DFT results

solid Cr(C12H15N)(CO)3 (C12H15N has SMILES C=CCN1CC(C)c2ccccc21), molecular solid crystallizing in P21/c, primitive cell containing 4 formula units; rev-vdW-DF2; average chromium–carbon bond length 2.112 angstrom; shortest intermolecular O···H distance 2.23 angstrom; shortest intermolecular C···H distance 2.69 angstrom; shortest intermolecular C···C distance 3.34 angstrom; shortest intermolecular Cr···C distance 4.34 angstrom